| Compound | Space group | Case | Method | Longest distance from Co to its first shell of neighbours [Å] | Mean transverse strain [%] |
|---|---|---|---|---|---|
| Co2GeSi | P2_1, No. 4 | +1% [100] uniaxial strain | PBEsol | 2.808 | -0.300 |